Simulation summary

Q: What does r²SCAN+U+rVV10 give for Co2PO4F in C2/m?
A: The atomic volume is 12.4 Å³ per atom.

Q: What does DFT (r2SCAN) give for Fe4Pt in R-3m?
A: The density ρ is 10.91 g/cm3, the cohesive energy is 5.04 eV/atom and the total density of states (TDOS) at EF is 0.487 per eV per atom.

Task: estimate the DFT (r2SCAN) result for HgF4 in Cmce.
Answer: theoretical E_gap 1.87 eV

Task: estimate the hybrid DFT (HSE06) result for PbBrF in P4/nmm.
Answer: theoretical minimum direct energy gap 3.52 eV

Task: estimate the DFT (r2SCAN) result for PdIrCo2Fe4 in P4/mmm.
Answer: E_f -0.11 eV/atom

Q: What does r²SCAN+D4 give for PN3S2Cl4 in P21/m?
A: The atomic volume is 21.1 Å³ per atom.

Task: estimate the PBEsol+U+V (U and V by linear response) result for zinc blende CoO in F-43m (element: Co).
Answer: PBEsol+U+V band gap 1.88 eV

Task: estimate the hybrid DFT (HSE06) result for Cs2ThF6 in Imm2.
Answer: atomic volume 24.5 Å³ per atom

Q: What does DFT (PBE) give for LiHgSBr in Pmma?
A: The density ρ is 4.88 g/cm3 and the cohesive energy is 2.41 eV/atom.

Task: estimate the DFT (PBE) result for LuNa3Br6 in P21/c.
Answer: atomic volume 30.4 Å³ per atom

Q: What does DFT (r2SCAN) give for KSb5O12 in Cm?
A: The E_f is -1.47 eV/atom.

Task: estimate the r²SCAN+rVV10 result for MnLiSb in P4222.
Answer: density ρ 4.62 g/cm3 and cohesive energy 3.07 eV/atom

Task: estimate the r²SCAN linear response, Monte Carlo result for FeNdN2 in P3121.
Answer: Néel point calculated by the linear-response method 1663 K

Task: estimate the DFT (r2SCAN) result for ZrHf3BN3 in Pm-3m.
Answer: bulk elastic modulus 246 GPa

Q: What does hybrid DFT (HSE06) give for Na2MgSe2 in Ibam?
A: The E_f is -1.27 eV/atom.

Q: What does r²SCANh give for CrAlTl2F6 in I4/mmm?
A: The theoretical minimum direct energy gap is 1.72 eV and the density ρ is 6.50 g/cm3.

Task: estimate the r²SCAN+rVV10 result for TaO2I in Cmcm.
Answer: density ρ 7.41 g/cm3, energy relative to competing phases -22 meV per atom and cohesive energy 6.25 eV/atom

Q: What does DFT (r2SCAN) give for WON in P21/c (spin-restricted)?
A: The density ρ is 11.73 g/cm3, the cohesive energy is 6.42 eV/atom and the total density of states (TDOS) at EF is 0.367 per eV per atom.

Q: What does optB86b-vdW give for GeSbSe2I in C2/m?
A: The density ρ is 5.59 g/cm3 and the energy relative to competing phases is 25 meV per atom.

Task: estimate the r²SCANh result for W2TlRbO8 in C2/c.
Answer: theoretical E_gap 3.30 eV

Task: estimate the DFT (r2SCAN) result for Mn3Li3SiAs2 in P-62m.
Answer: magnetic moment per atom 0.00 μ_B/atom

Q: What does hybrid DFT (HSE06) give for LiCuSe in Pnma?
A: The theoretical E_gap is 1.94 eV.

Q: What does DFT (r2SCAN) give for NbZnGa2 in I4/mmm?
A: The E_f is -0.24 eV/atom.

Q: What does DFT (r2SCAN) give for BaRuC2N2 in P21/m?
A: The density ρ is 3.85 g/cm3, the energy relative to competing phases is 439 meV per atom, the cohesive energy is 5.71 eV/atom and the total density of states (TDOS) at EF is 0.18 per eV per atom.

Task: estimate the DFT (PBE) result for ReRhO2Cl4 in C2/m.
Answer: magnetic moment per atom 0.00 μ_B/atom

Task: estimate the DFT (r2SCAN) result for Be2AuCo2 in I4/mmm.
Answer: magnetic moment per atom 0.64 μ_B/atom

Task: estimate the r²SCAN+U result for FeFrF4 in P-62m.
Answer: largest atomic magnetic moment 4.01 Bohr magnetons, Js 0.00 T and min(E_non-FM) − EFM -72 meV per magnetic atom

Q: What does DFT (PBE) give for Cu3KS2 in P-3m1?
A: The E_f is -0.53 eV/atom.

Q: What does r²SCAN+rVV10 give for AlGdI in P-3m1?
A: The largest atomic magnetic moment is 7.16 Bohr magnetons, the Js is 0.94 T, the magnitude of the spin polarisation of the Fermi-level density of states is 31 % and the min(E_non-FM) − EFM is -14 meV per magnetic atom.

Task: estimate the DFT (PBE) result for Li5CuN2 in P6/mmm.
Answer: E_f -0.35 eV/atom

Task: estimate the hybrid DFT (HSE06) result for CoCs2O3 in C2/m.
Answer: E_f -1.27 eV/atom

Task: estimate the r²SCAN+rVV10 result for BeRbP in C2/m.
Answer: magnetic moment per atom 0.00 μ_B/atom